| crystal | symmetry | theory | remark | energy of mixing from Cu3Sn and Cu3Al in the P63/mmc structure [meV/atom] |
|---|---|---|---|---|
| Cu12Al3Sn | P-6m2, no. 187 | r²SCAN | doubtful | 17.64 |